Computed values

Crystal; Case; Functional; Remark; Result
(101) surface of non-polar orthorhombic (Pbcn) ZrO2; with water at a chemical potential of -1.0 eV from a free molecule's energy at 0 K, lowest termination found; r2SCAN+rVV10; "not checked against measurements; the Pbcn crystal isn't quite a minimum"; water coverage 7.4 H2O per nm²
H⁻ formation via the gas-phase ion-pair process RuH + e → H⁻ + Ru⁺ + e; -; B2GP-PLYP-D3(BJ)//ωB97X-D3(BJ); "not checked against measurements; includes a large, rough spin-orbit shift; an atom's spin-orbit lowering may be too small"; thermochemical threshold energy at 0 K 9.17 eV